Calculated properties

amorphous gallium zinc oxide with an atomic Ga:Zn ratio of 5:1, Ga atom (with a share of the trapped electrons; neighbours O at 1.91, 1.92, 2.10 and 2.17 Å; nearest metal Ga at 2.40 Å; 4.66 Å from the defect) at interstitial H (charge -1; as a hydroxyl; nearest metals Ga at 2.3 Å, Ga at 2.4 Å, Ga at 2.4 Å, Zn at 2.7 Å and Ga at 3.1 Å); DFT (r2SCAN) (remark: not checked against measurements; a learned potential made the glass; metals trap two of the electrons; includes a lasting rearrangement of the glass; without the cell's charged background, about 0.2 eV higher per unit of positive charge; with the core hole its sign may differ); Ga 1s XPS binding energy shift (initial-state approximation) referenced to the mean of all Ga sites in the defect-free film: -0.04 eV; Ga 1s binding energy shift in the initial-state approximation, relative to the same atom without the defect: -0.66 eV
Ga2O3 in the amorphous phase, Ga atom (bonded to 5 O; 3.24 Å from the defect) at interstitial H (charge +1; as a hydroxyl; nearest metals Ga at 2.4 Å, Ga at 2.5 Å, Ga at 2.5 Å, Ga at 2.6 Å and Ga at 3.0 Å); DFT (r2SCAN) (remark: not checked against measurements; a learned potential made the glass; without the cell's charged background, about 0.2 eV higher per unit of positive charge; with the core hole its sign may differ); Ga 1s XPS binding energy shift (initial-state approximation) referenced to the mean of all Ga sites in the defect-free film: 0.19 eV; Ga 1s binding energy shift in the initial-state approximation, relative to the same atom without the defect: 0.07 eV
amorphous In-Ga oxide (In:Ga = 1:1), Ga atom (bonded to 4 O; 3.36 Å from the defect) at interstitial H (charge -1; as H on metal; nearest metals In at 1.7 Å, Ga at 2.7 Å, In at 2.8 Å, Ga at 2.8 Å and Ga at 3.4 Å); DFT (r2SCAN) (remark: not checked against measurements; a learned potential made the glass; usually not the lowest form at this charge; without the cell's charged background, about 0.2 eV higher per unit of positive charge; with the core hole its sign may differ); Ga 1s XPS binding energy shift (initial-state approximation) referenced to the mean of all Ga sites in the defect-free film: -0.03 eV; Ga 1s binding energy shift in the initial-state approximation, relative to the same atom without the defect: -0.02 eV
amorphous indium gallium oxide with an atomic In:Ga ratio of 1:2, Ga atom (bonded to 4 O; 3.96 Å from the defect) at an O vacancy (charge +2; the missing O was bonded to 3 Ga; nearest metals Ga at 1.9 Å, Ga at 2.1 Å, Ga at 2.4 Å, Ga at 3.1 Å and In at 3.3 Å); DFT (r2SCAN) (remark: not checked against measurements; a learned potential made the glass; without the cell's charged background, about 0.2 eV higher per unit of positive charge; with the core hole its sign may differ); Ga 1s XPS binding energy shift (initial-state approximation) referenced to the mean of all Ga sites in the defect-free film: 0.62 eV; Ga 1s binding energy shift in the initial-state approximation, relative to the same atom without the defect: 0.21 eV
amorphous phase of In-Ga-Zn-O with 2:1:3 cation stoichiometry, Ga atom (bonded to 4 O; to 5 O without the defect; 3.84 Å from the defect) at an O vacancy (charge +2; the missing O was bonded to 3 In and 1 Zn; nearest metals In at 2.1 Å, In at 2.4 Å, In at 2.7 Å, Zn at 2.8 Å and Zn at 3.4 Å); DFT (r2SCAN) (remark: not checked against measurements; a learned potential made the glass; includes a lasting rearrangement of the glass; without the cell's charged background, about 0.2 eV higher per unit of positive charge; with the core hole its sign may differ); Ga 1s XPS binding energy shift (initial-state approximation) referenced to the mean of all Ga sites in the defect-free film: 0.09 eV; Ga 1s binding energy shift in the initial-state approximation, relative to the same atom without the defect: 0.04 eV
amorphous gallium zinc oxide with an atomic Ga:Zn ratio of 2:1, Ga atom (bonded to 4 O; 3.32 Å from the defect) at an O vacancy with two H 3.4 and 5.8 Å away (charge +2; as one H on metal and a hydroxyl; the missing O was bonded to 2 Ga and 1 Zn; the metals nearest to the vacant site are Ga at 1.7 Å, Ga at 2.0 Å, Zn at 2.2 Å, Ga at 3.3 Å and Zn at 3.4 Å); DFT (r2SCAN) (remark: not checked against measurements; a learned potential made the glass; includes a lasting rearrangement of the glass; without the cell's charged background, about 0.2 eV higher per unit of positive charge; with the core hole its sign may differ); Ga 1s XPS binding energy shift (initial-state approximation) referenced to the mean of all Ga sites in the defect-free film: 0.09 eV; Ga 1s binding energy shift in the initial-state approximation, relative to the same atom without the defect: -0.05 eV
amorphous indium gallium oxide with an atomic In:Ga ratio of 1:5, Ga atom (bonded to 5 O; 3.86 Å from the defect) at an O vacancy (charge 0; the missing O was bonded to 1 In and 2 Ga; nearest metals Ga at 1.4 Å, In at 2.0 Å, Ga at 2.7 Å, Ga at 2.9 Å and Ga at 3.3 Å); DFT (r2SCAN) (remark: not checked against measurements; a learned potential made the glass; with the core hole its sign may differ); Ga 1s XPS binding energy shift (initial-state approximation) referenced to the mean of all Ga sites in the defect-free film: 0.07 eV; Ga 1s binding energy shift in the initial-state approximation, relative to the same atom without the defect: 0.10 eV
amorphous phase of In-Ga-Zn-O with 2:1:2 cation stoichiometry, Ga atom (bonded to 4 O; 3.94 Å from the defect) at an O vacancy holding one H (charge +1; as H on metal; the missing O was bonded to 2 In and 1 Zn; nearest metals In at 2.0 Å, Zn at 2.1 Å, In at 2.1 Å, Zn at 2.9 Å and Ga at 3.6 Å); DFT (r2SCAN) (remark: not checked against measurements; a learned potential made the glass; without the cell's charged background, about 0.2 eV higher per unit of positive charge; with the core hole its sign may differ); Ga 1s XPS binding energy shift (initial-state approximation) referenced to the mean of all Ga sites in the defect-free film: -0.02 eV; Ga 1s binding energy shift in the initial-state approximation, relative to the same atom without the defect: 0.07 eV